DFT results

Formula; System; Method; Remark; Result
near-interface N dangling bond back-bonded to three Ga atoms in SiO2/GaN(1-100); 0.7 Å into the GaN from interface 2, total charge 0, reaction: N• + H2 → N-H + H; hybrid DFT (HSE06); "one path at one site in one model; not checked against measurements"; "forward barrier 0.22 eV; reverse barrier 0.68 eV; reaction energy (final less initial state) -0.46 eV"
the gas-phase dissociative ionization e⁻ + i-C3F7 → CF3CCF3⁺ (rearranged) + F + 2 e⁻; parent molecule: heptafluoroisopropyl radical; PBE0-D3(BJ)//ωB97X-D3(BJ); not checked against measurements; thermochemical threshold energy at 0 K 13.09 eV
gaseous MoOBr4; 10 Pa partial pressure, N2 buffer gas at 100 Pa; unimolecular rate theory on PBE0-D3(BJ); the same calculation in ωB97M-V missed its lab check on main-group rates; "log10 of an upper bound on the total one-step unimolecular decomposition rate in s⁻¹ (100 °C) -2.8; log10 of an upper bound on the total one-step unimolecular decomposition rate in s⁻¹ (200 °C) 0.4; log10 of an upper bound on the total one-step unimolecular decomposition rate in s⁻¹ (300 °C) 2.3; log10 of an upper bound on the total one-step unimolecular decomposition rate in s⁻¹ (400 °C) 3.6; temperature at which an upper bound on the total one-step unimolecular decomposition rate reaches 0.01 s⁻¹ 120 °C"
a-InGaO (In:Ga = 3:1); Ga atom (bonded to 5 O at 1.85 to 2.08 Å), quenched structure 3, no defects; DFT (r2SCAN); "such values missed their lab check; a learned potential made the glass"; "quadrupole coupling C_Q of ⁷¹Ga -6.8 MHz; field-gradient asymmetry η 0.62"
a-GaZnO (Ga:Zn = 1:5); "O atom (bonded to 1 Ga and 2 Zn; 3.91 Å from the defect) at an O vacancy (charge 0; the missing O was bonded to 1 Ga and 2 Zn; nearest metals Ga at 1.6 Å, Zn at 1.6 Å, Zn at 1.7 Å, Zn at 3.2 Å and Ga at 3.3 Å)"; DFT (r2SCAN); "such values missed their lab check; a learned potential made the glass"; "quadrupole coupling C_Q of ¹⁷O 3.90 MHz; field-gradient asymmetry η 0.65"
sinoite (Si2N2O); P at the Si position (P_Si), charge state +1, C1 symmetry; RPBE at r2SCAN's lattice; -; bond length P-O (at the defect) 1.578 Å
gaseous WHF3; name: trifluorohydridotungsten; ωB97M-V without VV10//ωB97X-D3(BJ); not checked against measurements; mean static electronic polarizability 5.91 Å³
InP; H interstitial (H_i), q = -1, without phonon-carrier scattering; r2SCAN + T-matrix and Boltzmann transport; "this method missed its lab check on dopants that give free carriers; the defect's scattering is probably a little low; rough, as an atom is too loosely held to be harmonic"; "threshold defect concentration (lowering the lattice thermal conductivity at 300 K by 10%) 2.3e+18 cm⁻³; threshold defect concentration (lowering the lattice thermal conductivity at 300 K by 50%) 3.3e+19 cm⁻³"